DFT results

molybdenum disilicide in I4/mmm, tetragonal, random distribution of molybdenum vacancies, 12.2 per 100 lattice sites, or 37% of the Mo sites by DFT (PBEsol) (remark: many defects may have changed form on relaxing) => typical d_NN(Mo–Mo) 3.11 Å, typical distance d(Mo–Si) to the closest Si atom 2.53 Å, typical d_NN(Si–Si) 2.49 Å